clean (110) surface of molybdenum, reaction Ru(C6H6)(chd) → C12H13Ru* + H* (by C-H scission; Ru(C6H6)(chd) = (benzene)(1,3-cyclohexadiene)ruthenium), cell footprint 1.12 nm², gas pressure set to 10 Pa
functional: transition-state theory on r²SCAN+rVV10
remark: this method missed its lab check on sticking probabilities
log10(k_−1/s⁻¹) for the reverse step at 250 °C: -2.0
base-10 logarithm of the reactive sticking coefficient, 250 °C: 0.0

gaseous RuMe, name: methylruthenium
functional: ωB97M-V//ωB97X-D3(BJ)
remark: spin-contaminated
ruthenium 5s content of the orbital containing the added electron in the relaxed negative ion: 80 %
ruthenium 4d content of the orbital containing the added electron in the relaxed negative ion: 14 %
proportion of the added electron's orbital lying outside the occupied shells of the free atoms at the optimized anion geometry: 5 %
root-mean-square orbital radius r$_{rms}$ of the excess electron (relaxed anion): 2.5 angstrom